Relaxed structures from a DFT study of the reaction Ge* + 2 BCl3(g) → [2 B in Ge's place, with 2 Cl adsorbed]* + GeCl4(g) at a top Ge atom (originally bonded to 5 O) on bare rutile GeO2(110)

They can include metastable forms and reference structures, such as a clean host or a free molecule. Learned potentials proposed many of the starting structures, and made any amorphous part.

A slab (B2Cl2Ge63O128), relaxed in r2SCAN+rVV10 with the first 96 atoms held:
195
Lattice="13.0533 0 0 -5.9274 10.9367 0 0 0 32.5" pbc="T T F"
O 6.525 0 6
O 9.047 1.367 6
O 11.57 2.734 6
O 1.039 4.101 6
O 3.561 5.469 6
O 6.084 6.836 6
O 8.606 8.203 6
O -1.925 9.57 6
Ge 7.786 0.684 7.066
Ge 10.309 2.051 7.066
Ge -0.222 3.418 7.066
Ge 2.3 4.785 7.066
Ge 4.822 6.152 7.066
Ge 7.345 7.519 7.066
Ge -3.186 8.886 7.066
Ge -0.664 10.253 7.066
O 11.24 0.332 7.162
O 4.332 1.034 7.163
O 0.709 1.699 7.162
O 6.855 2.402 7.163
O 3.231 3.066 7.162
O 9.377 3.769 7.163
O 5.753 4.434 7.162
O -1.154 5.136 7.163
O 8.276 5.801 7.162
O 1.369 6.503 7.163
O -2.255 7.168 7.162
O 3.891 7.87 7.163
O 0.267 8.535 7.162
O 6.414 9.237 7.163
O 2.79 9.902 7.162
O -4.117 10.604 7.163
Ge 13.052 0 7.459
Ge 2.521 1.367 7.459
Ge 5.043 2.734 7.459
Ge 7.566 4.101 7.459
Ge 10.088 5.468 7.459
Ge -0.443 6.835 7.459
Ge 2.079 8.203 7.459
Ge 4.602 9.57 7.459
O 6.525 0 8.44
O 9.047 1.367 8.44
O 11.569 2.734 8.44
O 1.038 4.101 8.44
O 3.561 5.468 8.44
O 6.083 6.835 8.44
O 8.606 8.202 8.44
O -1.925 9.569 8.44
O 13.051 0 9.256
O 2.52 1.367 9.256
O 5.043 2.734 9.256
O 7.565 4.101 9.256
O 10.087 5.468 9.256
O -0.444 6.836 9.256
O 2.079 8.203 9.256
O 4.601 9.57 9.256
Ge 6.524 0 10.282
Ge 9.046 1.367 10.282
Ge 11.569 2.734 10.282
Ge 1.038 4.101 10.282
Ge 3.56 5.468 10.282
Ge 6.083 6.835 10.282
Ge 8.605 8.202 10.282
Ge -1.926 9.569 10.282
O 4.682 0.388 10.39
O 10.889 0.978 10.391
O 7.204 1.756 10.39
O 0.358 2.345 10.391
O 9.727 3.123 10.39
O 2.88 3.713 10.391
O -0.804 4.49 10.39
O 5.403 5.08 10.391
O 1.718 5.857 10.39
O 7.925 6.447 10.391
O 4.241 7.224 10.39
O -2.606 7.814 10.391
O 6.763 8.591 10.39
O -0.083 9.181 10.391
O -3.768 9.958 10.39
O 2.439 10.548 10.391
Ge 1.259 0.683 10.512
Ge 3.781 2.051 10.512
Ge 6.304 3.418 10.512
Ge 8.826 4.785 10.512
Ge -1.705 6.152 10.512
Ge 0.818 7.519 10.512
Ge 3.34 8.886 10.512
Ge 5.862 10.253 10.512
O 13.051 0 11.677
O 2.52 1.367 11.677
O 5.043 2.734 11.677
O 7.565 4.101 11.677
O 10.087 5.468 11.677
O -0.444 6.835 11.677
O 2.079 8.202 11.677
O 4.601 9.569 11.677
O 11.554 2.756 12.249
O 8.591 8.227 12.249
O 6.512 0.021 12.279
O 9.014 1.377 12.259
O 1.034 4.115 12.253
O 3.549 5.497 12.255
O 6.077 6.852 12.266
O -1.915 9.589 12.26
Ge 10.292 2.054 13.395
Ge -0.225 3.431 13.419
Ge 2.296 4.805 13.421
Ge 4.826 6.156 13.427
Ge 7.344 7.519 13.427
Ge -3.189 8.906 13.398
O 11.211 0.395 13.5
Ge 7.748 0.675 13.488
O 0.669 1.772 13.512
O 3.196 3.145 13.538
O 5.694 4.483 13.46
O -1.13 5.09 13.546
O 8.27 5.874 13.462
O 1.394 6.46 13.54
O -2.3 7.226 13.539
O 0.231 8.592 13.531
O 2.762 9.957 13.518
Ge -0.648 10.275 13.495
O -4.104 10.568 13.538
Ge -0.007 0.011 13.61
O 4.344 0.999 13.559
Ge 2.508 1.389 13.649
O 6.889 2.383 13.596
O 9.378 3.725 13.585
Ge 7.547 4.128 13.55
Ge -0.453 6.853 13.65
O 3.95 7.828 13.574
Ge 2.073 8.214 13.618
O 6.421 9.171 13.571
Ge 4.593 9.588 13.629
Ge 5.034 2.736 13.666
Ge -2.965 5.477 13.658
O 9.079 1.365 14.658
O 11.569 2.736 14.666
O 1.046 4.126 14.678
O 3.574 5.519 14.681
O 6.181 6.661 14.738
O 8.56 8.219 14.67
O -1.974 9.56 14.662
O 6.522 -0.001 14.758
O -0.023 0.054 15.447
O 7.38 4.451 15.397
O 2.064 8.224 15.447
O 2.472 1.424 15.49
O 5.024 2.754 15.506
O -2.962 5.467 15.512
O -0.465 6.845 15.493
O 4.568 9.672 15.486
B 6.659 5.77 15.785
Ge 9.033 1.408 16.442
Ge -1.459 2.786 16.459
Ge 1.086 4.185 16.478
Ge 3.682 5.585 16.472
Ge 8.442 8.168 16.46
Ge -2.018 9.577 16.456
O 7.248 1.785 16.613
O 5.52 5.164 16.563
O 7.797 6.4 16.561
O 4.6 0.345 16.678
O 9.757 3.115 16.703
Ge 3.232 8.932 16.726
O -0.216 9.213 16.69
O -3.838 9.907 16.735
Ge 5.903 10.353 16.734
Ge 6.466 0.016 16.832
O 10.844 1.073 16.808
O 0.346 2.463 16.757
O 2.912 3.863 16.778
O -0.764 4.483 16.767
O 1.79 5.886 16.75
O 4.311 7.298 16.839
O -2.758 7.864 16.767
O 6.669 8.57 16.832
O 2.476 10.658 16.752
Ge 1.263 0.732 16.877
Ge 3.761 2.067 16.856
Ge 6.258 3.38 16.917
Ge 8.883 4.832 16.934
Ge -1.722 6.198 16.866
Ge 0.759 7.563 16.874
B 5.436 8.014 17.669
O 13.004 0.086 17.901
O 2.497 1.427 17.945
O 7.597 4.062 17.879
O -0.473 6.857 17.948
O 2.024 8.311 17.883
O 4.745 9.313 17.859
O 5.004 2.749 17.963
O -2.955 5.518 17.989
Cl 6.495 0.087 18.994
Cl 5.939 7.104 19.111

A slab (B2Cl2Ge63O128), relaxed in r2SCAN+rVV10 with the first 96 atoms held:
195
Lattice="13.0533 0 0 -5.9274 10.9367 0 0 0 32.5" pbc="T T F"
O 6.525 0 6
O 9.047 1.367 6
O 11.57 2.734 6
O 1.039 4.101 6
O 3.561 5.469 6
O 6.084 6.836 6
O 8.606 8.203 6
O -1.925 9.57 6
Ge 7.786 0.684 7.066
Ge 10.309 2.051 7.066
Ge -0.222 3.418 7.066
Ge 2.3 4.785 7.066
Ge 4.822 6.152 7.066
Ge 7.345 7.519 7.066
Ge -3.186 8.886 7.066
Ge -0.664 10.253 7.066
O 11.24 0.332 7.162
O 4.332 1.034 7.163
O 0.709 1.699 7.162
O 6.855 2.402 7.163
O 3.231 3.066 7.162
O 9.377 3.769 7.163
O 5.753 4.434 7.162
O -1.154 5.136 7.163
O 8.276 5.801 7.162
O 1.369 6.503 7.163
O -2.255 7.168 7.162
O 3.891 7.87 7.163
O 0.267 8.535 7.162
O 6.414 9.237 7.163
O 2.79 9.902 7.162
O -4.117 10.604 7.163
Ge 13.052 0 7.459
Ge 2.521 1.367 7.459
Ge 5.043 2.734 7.459
Ge 7.566 4.101 7.459
Ge 10.088 5.468 7.459
Ge -0.443 6.835 7.459
Ge 2.079 8.203 7.459
Ge 4.602 9.57 7.459
O 6.525 0 8.44
O 9.047 1.367 8.44
O 11.569 2.734 8.44
O 1.038 4.101 8.44
O 3.561 5.468 8.44
O 6.083 6.835 8.44
O 8.606 8.202 8.44
O -1.925 9.569 8.44
O 13.051 0 9.256
O 2.52 1.367 9.256
O 5.043 2.734 9.256
O 7.565 4.101 9.256
O 10.087 5.468 9.256
O -0.444 6.836 9.256
O 2.079 8.203 9.256
O 4.601 9.57 9.256
Ge 6.524 0 10.282
Ge 9.046 1.367 10.282
Ge 11.569 2.734 10.282
Ge 1.038 4.101 10.282
Ge 3.56 5.468 10.282
Ge 6.083 6.835 10.282
Ge 8.605 8.202 10.282
Ge -1.926 9.569 10.282
O 4.682 0.388 10.39
O 10.889 0.978 10.391
O 7.204 1.756 10.39
O 0.358 2.345 10.391
O 9.727 3.123 10.39
O 2.88 3.713 10.391
O -0.804 4.49 10.39
O 5.403 5.08 10.391
O 1.718 5.857 10.39
O 7.925 6.447 10.391
O 4.241 7.224 10.39
O -2.606 7.814 10.391
O 6.763 8.591 10.39
O -0.083 9.181 10.391
O -3.768 9.958 10.39
O 2.439 10.548 10.391
Ge 1.259 0.683 10.512
Ge 3.781 2.051 10.512
Ge 6.304 3.418 10.512
Ge 8.826 4.785 10.512
Ge -1.705 6.152 10.512
Ge 0.818 7.519 10.512
Ge 3.34 8.886 10.512
Ge 5.862 10.253 10.512
O 13.051 0 11.677
O 2.52 1.367 11.677
O 5.043 2.734 11.677
O 7.565 4.101 11.677
O 10.087 5.468 11.677
O -0.444 6.835 11.677
O 2.079 8.202 11.677
O 4.601 9.569 11.677
O 8.589 8.228 12.236
O 6.519 0.018 12.277
O 9.016 1.374 12.26
O 11.552 2.75 12.251
O 1.029 4.116 12.252
O 3.548 5.502 12.26
O 6.077 6.857 12.269
O -1.912 9.592 12.251
Ge 10.29 2.052 13.401
Ge -0.23 3.428 13.421
Ge 2.291 4.804 13.419
Ge 4.829 6.155 13.433
Ge 7.349 7.521 13.429
Ge -3.186 8.905 13.386
O 11.206 0.384 13.52
Ge 7.748 0.68 13.489
O 0.667 1.774 13.507
O 3.194 3.15 13.531
O 5.691 4.487 13.457
O -1.132 5.086 13.548
O 8.265 5.873 13.464
O 1.391 6.458 13.538
O -2.293 7.224 13.525
O 0.234 8.591 13.525
O 2.771 9.955 13.54
Ge -0.646 10.277 13.488
O -4.101 10.571 13.538
Ge -0.003 0.015 13.621
O 4.345 1.003 13.557
Ge 2.507 1.392 13.649
O 6.886 2.386 13.594
O 9.376 3.726 13.587
Ge 7.545 4.13 13.555
Ge -0.455 6.852 13.645
O 3.949 7.826 13.576
Ge 2.071 8.212 13.604
O 6.425 9.172 13.587
Ge 4.6 9.58 13.638
Ge 5.031 2.74 13.662
Ge -2.967 5.478 13.657
O 8.6 8.207 14.639
O -1.961 9.56 14.647
O 9.075 1.367 14.659
O 11.564 2.727 14.67
O 1.038 4.121 14.678
O 3.562 5.525 14.692
O 6.168 6.674 14.745
O 6.523 0.002 14.752
O 7.362 4.448 15.402
O 2.055 8.21 15.433
O -0.024 0.081 15.454
O 2.469 1.446 15.487
O 5.011 2.776 15.5
O 10.081 5.475 15.509
O -0.474 6.846 15.491
O 4.58 9.606 15.536
B 6.651 5.8 15.803
Ge 9.038 1.424 16.444
Ge 8.474 8.208 16.436
Ge -2.007 9.597 16.44
Ge -1.473 2.744 16.469
Ge 1.035 4.181 16.477
Ge 3.637 5.5 16.479
O 7.245 1.798 16.607
O 5.5 5.182 16.575
O 7.789 6.403 16.556
O 4.61 0.369 16.657
O 9.752 3.117 16.71
Ge 3.156 8.986 16.687
O -0.223 9.226 16.687
O -3.786 9.955 16.708
O 2.451 10.679 16.734
Ge 6.453 0.042 16.826
O 10.83 1.035 16.815
O 0.335 2.459 16.771
O 2.874 3.84 16.791
O -0.8 4.468 16.763
O 1.747 5.863 16.754
O -2.754 7.881 16.759
O 6.818 8.617 16.796
Ge 5.98 10.228 16.752
Ge 1.261 0.731 16.879
Ge 3.753 2.065 16.853
Ge 6.253 3.394 16.904
Ge 8.858 4.849 16.931
Ge -1.748 6.194 16.862
Ge 0.724 7.552 16.871
O 4.131 7.195 17.021
O 12.995 0.098 17.92
O 2.495 1.431 17.947
O 7.582 4.069 17.885
O -0.502 6.853 17.948
O 1.966 8.35 17.865
O 4.627 9.219 17.931
O 4.994 2.768 17.952
O -2.979 5.529 17.989
B 4.883 7.844 18.016
Cl 6.49 0.109 18.989
Cl 5.68 7.036 19.312

A slab (B2Cl2Ge63O128), relaxed in r2SCAN+rVV10 with the first 96 atoms held:
195
Lattice="13.0533 0 0 -5.9274 10.9367 0 0 0 32.5" pbc="T T F"
O 6.525 0 6
O 9.047 1.367 6
O 11.57 2.734 6
O 1.039 4.101 6
O 3.561 5.469 6
O 6.084 6.836 6
O 8.606 8.203 6
O -1.925 9.57 6
Ge 7.786 0.684 7.066
Ge 10.309 2.051 7.066
Ge -0.222 3.418 7.066
Ge 2.3 4.785 7.066
Ge 4.822 6.152 7.066
Ge 7.345 7.519 7.066
Ge -3.186 8.886 7.066
Ge -0.664 10.253 7.066
O 11.24 0.332 7.162
O 4.332 1.034 7.163
O 0.709 1.699 7.162
O 6.855 2.402 7.163
O 3.231 3.066 7.162
O 9.377 3.769 7.163
O 5.753 4.434 7.162
O -1.154 5.136 7.163
O 8.276 5.801 7.162
O 1.369 6.503 7.163
O -2.255 7.168 7.162
O 3.891 7.87 7.163
O 0.267 8.535 7.162
O 6.414 9.237 7.163
O 2.79 9.902 7.162
O -4.117 10.604 7.163
Ge 13.052 0 7.459
Ge 2.521 1.367 7.459
Ge 5.043 2.734 7.459
Ge 7.566 4.101 7.459
Ge 10.088 5.468 7.459
Ge -0.443 6.835 7.459
Ge 2.079 8.203 7.459
Ge 4.602 9.57 7.459
O 6.525 0 8.44
O 9.047 1.367 8.44
O 11.569 2.734 8.44
O 1.038 4.101 8.44
O 3.561 5.468 8.44
O 6.083 6.835 8.44
O 8.606 8.202 8.44
O -1.925 9.569 8.44
O 13.051 0 9.256
O 2.52 1.367 9.256
O 5.043 2.734 9.256
O 7.565 4.101 9.256
O 10.087 5.468 9.256
O -0.444 6.836 9.256
O 2.079 8.203 9.256
O 4.601 9.57 9.256
Ge 6.524 0 10.282
Ge 9.046 1.367 10.282
Ge 11.569 2.734 10.282
Ge 1.038 4.101 10.282
Ge 3.56 5.468 10.282
Ge 6.083 6.835 10.282
Ge 8.605 8.202 10.282
Ge -1.926 9.569 10.282
O 4.682 0.388 10.39
O 10.889 0.978 10.391
O 7.204 1.756 10.39
O 0.358 2.345 10.391
O 9.727 3.123 10.39
O 2.88 3.713 10.391
O -0.804 4.49 10.39
O 5.403 5.08 10.391
O 1.718 5.857 10.39
O 7.925 6.447 10.391
O 4.241 7.224 10.39
O -2.606 7.814 10.391
O 6.763 8.591 10.39
O -0.083 9.181 10.391
O -3.768 9.958 10.39
O 2.439 10.548 10.391
Ge 1.259 0.683 10.512
Ge 3.781 2.051 10.512
Ge 6.304 3.418 10.512
Ge 8.826 4.785 10.512
Ge -1.705 6.152 10.512
Ge 0.818 7.519 10.512
Ge 3.34 8.886 10.512
Ge 5.862 10.253 10.512
O 13.051 0 11.677
O 2.52 1.367 11.677
O 5.043 2.734 11.677
O 7.565 4.101 11.677
O 10.087 5.468 11.677
O -0.444 6.835 11.677
O 2.079 8.202 11.677
O 4.601 9.569 11.677
O 11.553 2.75 12.247
O 1.031 4.114 12.244
O 3.549 5.499 12.242
O 6.519 0.02 12.277
O 9.015 1.374 12.261
O 6.074 6.855 12.27
O 8.588 8.23 12.255
O -1.913 9.593 12.26
Ge 10.288 2.055 13.395
Ge -0.226 3.431 13.412
Ge 2.296 4.802 13.409
Ge 4.821 6.153 13.431
Ge 7.342 7.517 13.433
Ge -3.185 8.911 13.397
O 11.208 0.388 13.521
Ge 7.749 0.674 13.493
O 0.668 1.77 13.507
O 3.195 3.138 13.526
O 5.698 4.486 13.463
O -1.134 5.091 13.544
O 8.268 5.879 13.461
O 1.389 6.459 13.539
O -2.304 7.232 13.534
O 0.229 8.593 13.524
O 2.774 9.954 13.537
Ge -0.64 10.278 13.495
O -4.1 10.569 13.537
Ge -0.004 0.012 13.597
O 4.349 0.999 13.561
Ge 2.511 1.39 13.645
O 6.89 2.386 13.598
O 9.378 3.727 13.584
Ge 7.547 4.131 13.555
O 3.946 7.825 13.59
Ge 2.067 8.213 13.629
O 6.423 9.172 13.574
Ge 4.597 9.578 13.64
Ge 5.034 2.738 13.665
Ge -2.967 5.481 13.654
Ge -0.456 6.855 13.65
O 9.079 1.365 14.661
O 11.566 2.736 14.659
O 1.038 4.118 14.662
O 3.564 5.481 14.653
O 6.177 6.679 14.745
O 8.559 8.233 14.681
O -1.964 9.566 14.663
O 0.606 10.934 14.756
O -0.006 0.055 15.434
O 7.392 4.463 15.404
O 2.481 1.429 15.489
O 5.026 2.766 15.505
O -2.971 5.484 15.506
O -0.485 6.861 15.49
O 2.035 8.239 15.453
O 4.615 9.626 15.535
B 6.638 5.794 15.804
Ge 9.02 1.399 16.445
Ge -1.475 2.815 16.448
Ge 1.067 4.185 16.462
Ge 3.631 5.592 16.451
Ge 8.533 8.161 16.467
Ge -1.987 9.618 16.456
O 7.248 1.78 16.628
O 5.522 5.175 16.56
O 7.794 6.426 16.572
O 4.634 0.37 16.688
O 0.338 2.479 16.74
O 9.745 3.12 16.696
O 1.72 5.87 16.723
Ge 3.285 8.804 16.748
O -0.206 9.224 16.705
O -3.797 9.931 16.74
Ge 5.898 10.452 16.7
O 10.842 1.1 16.797
O 2.898 3.873 16.769
O -0.786 4.492 16.758
O 4.186 7.211 16.808
O -2.721 7.882 16.779
O 2.519 10.633 16.775
Ge 6.506 0.005 16.862
Ge 1.292 0.755 16.873
Ge 3.779 2.089 16.857
Ge 6.257 3.409 16.914
Ge 8.873 4.84 16.918
Ge -1.718 6.201 16.865
Ge 0.757 7.561 16.876
O 6.842 8.663 17.009
O -0.046 0.157 17.885
O 2.514 1.453 17.946
O 7.598 4.075 17.883
O 2.01 8.32 17.905
O 4.889 9.366 17.937
O 5.01 2.776 17.968
O -2.968 5.534 17.978
O -0.481 6.867 17.952
B 5.883 8.381 18.006
Cl 6.512 0.092 19.021
Cl 6.131 7.267 19.297

A slab (B2Cl2Ge63O128), relaxed in r2SCAN+rVV10 with the first 96 atoms held:
195
Lattice="13.0533 0 0 -5.9274 10.9367 0 0 0 32.5" pbc="T T F"
O 6.525 0 6
O 9.047 1.367 6
O 11.57 2.734 6
O 1.039 4.101 6
O 3.561 5.469 6
O 6.084 6.836 6
O 8.606 8.203 6
O -1.925 9.57 6
Ge 7.786 0.684 7.066
Ge 10.309 2.051 7.066
Ge -0.222 3.418 7.066
Ge 2.3 4.785 7.066
Ge 4.822 6.152 7.066
Ge 7.345 7.519 7.066
Ge -3.186 8.886 7.066
Ge -0.664 10.253 7.066
O 11.24 0.332 7.162
O 4.332 1.034 7.163
O 0.709 1.699 7.162
O 6.855 2.402 7.163
O 3.231 3.066 7.162
O 9.377 3.769 7.163
O 5.753 4.434 7.162
O -1.154 5.136 7.163
O 8.276 5.801 7.162
O 1.369 6.503 7.163
O -2.255 7.168 7.162
O 3.891 7.87 7.163
O 0.267 8.535 7.162
O 6.414 9.237 7.163
O 2.79 9.902 7.162
O -4.117 10.604 7.163
Ge 13.052 0 7.459
Ge 2.521 1.367 7.459
Ge 5.043 2.734 7.459
Ge 7.566 4.101 7.459
Ge 10.088 5.468 7.459
Ge -0.443 6.835 7.459
Ge 2.079 8.203 7.459
Ge 4.602 9.57 7.459
O 6.525 0 8.44
O 9.047 1.367 8.44
O 11.569 2.734 8.44
O 1.038 4.101 8.44
O 3.561 5.468 8.44
O 6.083 6.835 8.44
O 8.606 8.202 8.44
O -1.925 9.569 8.44
O 13.051 0 9.256
O 2.52 1.367 9.256
O 5.043 2.734 9.256
O 7.565 4.101 9.256
O 10.087 5.468 9.256
O -0.444 6.836 9.256
O 2.079 8.203 9.256
O 4.601 9.57 9.256
Ge 6.524 0 10.282
Ge 9.046 1.367 10.282
Ge 11.569 2.734 10.282
Ge 1.038 4.101 10.282
Ge 3.56 5.468 10.282
Ge 6.083 6.835 10.282
Ge 8.605 8.202 10.282
Ge -1.926 9.569 10.282
O 4.682 0.388 10.39
O 10.889 0.978 10.391
O 7.204 1.756 10.39
O 0.358 2.345 10.391
O 9.727 3.123 10.39
O 2.88 3.713 10.391
O -0.804 4.49 10.39
O 5.403 5.08 10.391
O 1.718 5.857 10.39
O 7.925 6.447 10.391
O 4.241 7.224 10.39
O -2.606 7.814 10.391
O 6.763 8.591 10.39
O -0.083 9.181 10.391
O -3.768 9.958 10.39
O 2.439 10.548 10.391
Ge 1.259 0.683 10.512
Ge 3.781 2.051 10.512
Ge 6.304 3.418 10.512
Ge 8.826 4.785 10.512
Ge -1.705 6.152 10.512
Ge 0.818 7.519 10.512
Ge 3.34 8.886 10.512
Ge 5.862 10.253 10.512
O 13.051 0 11.677
O 2.52 1.367 11.677
O 5.043 2.734 11.677
O 7.565 4.101 11.677
O 10.087 5.468 11.677
O -0.444 6.835 11.677
O 2.079 8.202 11.677
O 4.601 9.569 11.677
O 11.569 2.728 12.248
O 8.599 8.213 12.235
O -1.906 9.587 12.25
O 9.026 1.351 12.257
O 1.032 4.107 12.251
O 3.557 5.482 12.261
O 6.084 6.845 12.282
O 0.598 10.93 12.266
Ge 10.296 2.041 13.393
Ge -0.229 3.419 13.42
Ge 2.289 4.794 13.417
Ge 4.824 6.145 13.428
Ge 7.361 7.52 13.422
Ge -3.176 8.902 13.383
O 11.209 0.373 13.536
Ge 7.748 0.666 13.482
O 4.348 0.997 13.549
O 0.674 1.767 13.515
O 6.876 2.351 13.526
O 3.198 3.148 13.532
O 9.413 3.713 13.514
O 5.722 4.495 13.524
O -1.127 5.079 13.537
O 8.244 5.853 13.521
O 1.392 6.447 13.53
O -2.293 7.219 13.523
O 0.236 8.58 13.532
Ge -0.637 10.273 13.488
O -4.093 10.565 13.531
Ge 0.002 0.01 13.619
Ge 2.515 1.386 13.65
Ge 5.04 2.735 13.644
Ge 7.575 4.081 13.602
Ge 10.087 5.468 13.636
Ge -0.454 6.842 13.644
O 3.945 7.816 13.555
Ge 2.072 8.203 13.603
O 6.434 9.171 13.571
Ge 4.605 9.567 13.639
O 2.777 9.945 13.553
O -4.451 8.215 14.636
O -1.956 9.559 14.646
O 9.066 1.373 14.656
O 11.566 2.717 14.672
O 1.036 4.112 14.678
O 3.554 5.528 14.694
O 0.601 10.928 14.746
O 6.114 6.773 14.763
O 7.577 4.087 15.437
O 2.064 8.176 15.432
O -0.003 0.06 15.453
O 2.487 1.441 15.489
O 5.033 2.777 15.476
O 10.074 5.45 15.477
O -0.483 6.828 15.49
O 4.596 9.555 15.543
B 6.466 6.142 15.954
Ge 9.048 1.388 16.441
Ge 8.494 8.237 16.43
Ge -1.994 9.599 16.435
Ge -1.47 2.715 16.472
Ge 1.021 4.169 16.475
O 5.52 5.253 16.521
Ge 3.605 5.495 16.479
O 7.732 6.411 16.498
O 4.631 0.365 16.669
O 7.259 1.733 16.673
O -2.759 7.878 16.745
Ge 3.149 8.955 16.69
O -0.222 9.21 16.687
O -3.768 9.963 16.713
Ge 5.99 10.23 16.748
O 2.461 10.64 16.736
O 10.848 0.98 16.789
Ge 3.787 2.072 16.849
O 0.341 2.446 16.775
O 9.781 3.057 16.769
Ge 6.33 3.38 16.823
O 2.877 3.837 16.785
O -0.811 4.446 16.765
Ge 8.806 4.776 16.832
O 1.725 5.847 16.761
O 6.835 8.615 16.819
Ge 6.466 0.016 16.87
Ge 1.284 0.736 16.884
Ge -1.784 6.163 16.854
Ge 0.697 7.527 16.875
O 4.102 7.165 17.078
O -0.037 0.091 17.918
O 2.522 1.442 17.946
O 5.036 2.817 17.898
O 7.558 4.093 17.894
O 9.99 5.516 17.92
O -0.54 6.829 17.944
O 1.943 8.326 17.864
O 4.603 9.198 17.954
B 4.829 7.834 18.087
Cl 6.476 0.044 19.029
Cl 5.659 7.028 19.36

A slab (B2Cl2Ge63O128), relaxed in r2SCAN+rVV10 with the first 96 atoms held:
195
Lattice="13.0533 0 0 -5.9274 10.9367 0 0 0 32.5" pbc="T T F"
O 6.525 0 6
O 9.047 1.367 6
O 11.57 2.734 6
O 1.039 4.101 6
O 3.561 5.469 6
O 6.084 6.836 6
O 8.606 8.203 6
O -1.925 9.57 6
Ge 7.786 0.684 7.066
Ge 10.309 2.051 7.066
Ge -0.222 3.418 7.066
Ge 2.3 4.785 7.066
Ge 4.822 6.152 7.066
Ge 7.345 7.519 7.066
Ge -3.186 8.886 7.066
Ge -0.664 10.253 7.066
O 11.24 0.332 7.162
O 4.332 1.034 7.163
O 0.709 1.699 7.162
O 6.855 2.402 7.163
O 3.231 3.066 7.162
O 9.377 3.769 7.163
O 5.753 4.434 7.162
O -1.154 5.136 7.163
O 8.276 5.801 7.162
O 1.369 6.503 7.163
O -2.255 7.168 7.162
O 3.891 7.87 7.163
O 0.267 8.535 7.162
O 6.414 9.237 7.163
O 2.79 9.902 7.162
O -4.117 10.604 7.163
Ge 13.052 0 7.459
Ge 2.521 1.367 7.459
Ge 5.043 2.734 7.459
Ge 7.566 4.101 7.459
Ge 10.088 5.468 7.459
Ge -0.443 6.835 7.459
Ge 2.079 8.203 7.459
Ge 4.602 9.57 7.459
O 6.525 0 8.44
O 9.047 1.367 8.44
O 11.569 2.734 8.44
O 1.038 4.101 8.44
O 3.561 5.468 8.44
O 6.083 6.835 8.44
O 8.606 8.202 8.44
O -1.925 9.569 8.44
O 13.051 0 9.256
O 2.52 1.367 9.256
O 5.043 2.734 9.256
O 7.565 4.101 9.256
O 10.087 5.468 9.256
O -0.444 6.836 9.256
O 2.079 8.203 9.256
O 4.601 9.57 9.256
Ge 6.524 0 10.282
Ge 9.046 1.367 10.282
Ge 11.569 2.734 10.282
Ge 1.038 4.101 10.282
Ge 3.56 5.468 10.282
Ge 6.083 6.835 10.282
Ge 8.605 8.202 10.282
Ge -1.926 9.569 10.282
O 4.682 0.388 10.39
O 10.889 0.978 10.391
O 7.204 1.756 10.39
O 0.358 2.345 10.391
O 9.727 3.123 10.39
O 2.88 3.713 10.391
O -0.804 4.49 10.39
O 5.403 5.08 10.391
O 1.718 5.857 10.39
O 7.925 6.447 10.391
O 4.241 7.224 10.39
O -2.606 7.814 10.391
O 6.763 8.591 10.39
O -0.083 9.181 10.391
O -3.768 9.958 10.39
O 2.439 10.548 10.391
Ge 1.259 0.683 10.512
Ge 3.781 2.051 10.512
Ge 6.304 3.418 10.512
Ge 8.826 4.785 10.512
Ge -1.705 6.152 10.512
Ge 0.818 7.519 10.512
Ge 3.34 8.886 10.512
Ge 5.862 10.253 10.512
O 13.051 0 11.677
O 2.52 1.367 11.677
O 5.043 2.734 11.677
O 7.565 4.101 11.677
O 10.087 5.468 11.677
O -0.444 6.835 11.677
O 2.079 8.202 11.677
O 4.601 9.569 11.677
O 6.526 0.009 12.246
O 9.044 1.382 12.245
O 3.54 5.453 12.245
O -1.926 9.559 12.247
O -1.466 2.757 12.255
O 1.032 4.105 12.265
O 6.086 6.83 12.279
O 8.604 8.195 12.277
Ge 7.784 0.693 13.417
Ge 10.324 2.057 13.386
Ge 4.794 6.14 13.396
Ge 7.337 7.527 13.447
Ge -3.182 8.882 13.431
Ge -0.66 10.256 13.407
O 11.216 0.395 13.499
O 4.368 0.973 13.528
O 0.686 1.738 13.542
O 6.889 2.355 13.534
Ge -0.186 3.431 13.482
O 9.405 3.73 13.55
O 5.727 4.494 13.54
Ge 2.268 4.761 13.485
O 8.236 5.863 13.534
O 1.403 6.459 13.521
O 3.925 7.829 13.53
O 0.238 8.596 13.52
O 6.439 9.179 13.534
O 2.753 9.969 13.509
O -4.089 10.525 13.536
O 3.204 3.104 13.55
Ge 7.554 4.107 13.611
O -1.153 5.089 13.562
Ge 10.077 5.477 13.608
Ge -0.427 6.83 13.609
O -2.29 7.218 13.555
Ge 2.079 8.206 13.639
Ge 4.589 9.594 13.607
Ge -5.926 10.935 13.63
Ge 2.524 1.358 13.656
Ge 5.039 2.731 13.666
O 3.579 5.467 14.635
O 6.533 0.009 14.672
O 9.061 1.377 14.664
O 11.549 2.722 14.656
O 1.022 4.11 14.743
O 6.061 6.856 14.75
O 8.611 8.143 14.733
O -1.911 9.571 14.662
O -0.391 6.832 15.435
O 4.581 9.653 15.44
O 2.533 1.299 15.485
O 5.071 2.695 15.501
O 7.554 4.144 15.455
O 10.014 5.505 15.534
O 2.087 8.24 15.475
O 7.122 10.904 15.469
B 5.71 7.473 15.952
Ge -1.44 2.711 16.434
Ge 3.66 5.417 16.428
Ge 6.53 0.028 16.476
Ge 9.047 1.322 16.458
O 4.423 7.281 16.455
Ge 8.559 8.279 16.536
O 6.646 8.371 16.484
Ge -1.862 9.533 16.456
O 2.892 3.717 16.641
O 0.303 2.352 16.708
O -0.859 4.433 16.702
Ge 8.835 4.587 16.696
O 1.881 5.84 16.694
Ge -1.595 6.185 16.702
O -2.54 7.852 16.685
O 4.718 0.303 16.766
Ge 1.264 0.675 16.842
O 10.863 1.039 16.772
O 7.268 1.723 16.78
O 9.782 3.045 16.774
Ge 3.376 8.883 16.83
O -0.05 9.229 16.768
O -3.701 9.879 16.778
Ge 5.855 10.259 16.814
O 2.415 10.59 16.768
Ge 3.767 2.044 16.871
Ge 6.183 3.518 16.927
Ge 1.086 4.099 16.863
O 5.304 5.098 16.875
Ge 0.922 7.499 16.858
O 8.305 7.136 17.849
O 2.505 1.345 17.923
O 7.585 4.206 17.88
O 10.007 5.512 17.949
O -0.389 6.793 17.869
O 2.181 8.164 17.929
O 4.626 9.576 17.894
O 7.169 10.792 17.882
O 5.057 2.623 17.973
B 9.304 6.543 18.574
Cl 1.033 4.114 19.021
Cl -3.364 7.021 20.188
